DFT results

formula; space group; case; method; mean outward shift of the defect site's first shell of neighbours [Å]; largest shift of a host atom [Å]
PtAu2Cu4; I4/mmm; neutral antisite Cu on the Au sublattice, 28 atoms per supercell; r²SCAN; -0.068; 0.077